At the DFT-PBEsol level, trigonal WMoC (P3m1) shows a DOS within ~0.2 eV of E_F of 0.463 states/eV per atom and an avg. Fermi velocity v_F of 6.595 10⁵ m/s.
According to r²SCAN+rVV10, δ-titanium hydride (Fm3̄m) has a DOS within ~0.2 eV of E_F of 0.553 states/eV per atom and an avg. Fermi velocity v_F of 1.972 10⁵ m/s.
At the PBE+D3(BJ) level, trigonal SnReS₂Se₂ (P3m1) ((0001) biaxial strain, ε_∥ = +1.5%, ε_⊥ = 0) shows a DOS within ~0.2 eV of E_F of 0.407 states/eV per atom, a strain energy of 5.487 meV per atom and a mean in-plane stress σ_∥ (positive = tensile) of 2.996 GPa.
According to DFT-PBE, rhombohedral NbGe₂Sb (R3m) (keeping the VGe₂Sb lattice) has a DOS within ~0.2 eV of E_F of 0.567 states/eV per atom and an avg. Fermi velocity v_F of 3.547 10⁵ m/s.
At the MS2 level, monoclinic PdNiTe₄ (P2/m) shows a DOS within ~0.2 eV of E_F of 0.466 states/eV per atom.
At the DFT-r2SCAN level, orthorhombic WMoCo₅Ir (Amm2) shows a DOS within ~0.2 eV of E_F of 0.526 states/eV per atom, a spin polarisation in the vicinity of the Fermi level of 12.16 % and a max. atomic spin moment m_s of 1.135 μ_B.
According to revPBE, trigonal Si₃CGe₂ (P3m1) has a DOS within ~0.2 eV of E_F of 0.122 states/eV per atom.
At the rev-vdW-DF2 level, monoclinic ZrPdSe₄ (P2/m) shows a DOS within ~0.2 eV of E_F of 0.307 states/eV per atom.
According to DFT-PBEsol, tetragonal Eu₂STe (P4/mmm) (remark: doubtful) has a DOS within ~0.2 eV of E_F of 0.487 states/eV per atom and a spin polarisation in the vicinity of the Fermi level of 86.29 %.
According to AM05, cubic Pb₂ZrNbO₆ (Fm3̄m) (shear strain of +1.5% between the [110] and [001] directions) has a DOS within ~0.2 eV of E_F of 0.361 states/eV per atom.
At the DFT-PBE level, orthorhombic LaPdGa₂ (Cmmm) (-2% [001] uniaxial strain) shows a DOS within ~0.2 eV of E_F of 0.646 states/eV per atom, a strain energy of 2.904 meV per atom and a uniaxial stress σ (positive in tension) of -1.717 GPa.
According to DFT-r2SCAN, rhombohedral Hg₆Sb₃As (R3̄m) (remark: doubtful) has a DOS within ~0.2 eV of E_F of 0.422 states/eV per atom.
At the DFT-PBE level, gray tin (tin) shows a DOS within ~0.2 eV of E_F of 0.079 states/eV per atom.
According to TPSS, orthorhombic WMoRuCo (Pmmm) has a DOS within ~0.2 eV of E_F of 0.800 states/eV per atom and an avg. Fermi velocity v_F of 5.341 10⁵ m/s.
According to DFT-PBE, orthorhombic FeNiB₂ (Imma) has a DOS within ~0.2 eV of E_F of 0.407 states/eV per atom, a spin polarisation in the vicinity of the Fermi level of -38.50 % and a max. atomic spin moment m_s of 0.839 μ_B.
According to LDA (VWN), rock-salt niobium carbide (Fm3̄m) has a DOS within ~0.2 eV of E_F of 0.362 states/eV per atom and an avg. Fermi velocity v_F of 8.155 10⁵ m/s.